Formula; Space group; System; Method; Remark; top zone-centre optical mode [cm-1]
Ta3SiC; Cmcm; -; DFT (PBEsol); without LO-TO splitting; 748
In3Ga2BP6; P3m1; -; GFN1-xTB (tight binding); without LO-TO splitting; 625
C10H20MgO12; P-1; at a pressure of 1 GPa; rVV10; without LO-TO splitting; 3439
distorted-rutile niobium dioxide; I41/a; strained +3.6% in shear between [001] and [110]; HSE06 hybrid DFT; without LO-TO splitting; 836
Bi2S2Te; I4/mmm; -; DFT (PBEsol); without LO-TO splitting; 287
Ti4N2O5; I4cm; on the lattice of Zr4N2O5; HSE06 hybrid DFT; without LO-TO splitting; 803
Na2Cd2GeSn; P-6m2; -; PBEsol+SOC; without LO-TO splitting; 190
C8H9NSe; P-1; at a pressure of 1 GPa; rVV10; without LO-TO splitting; 3113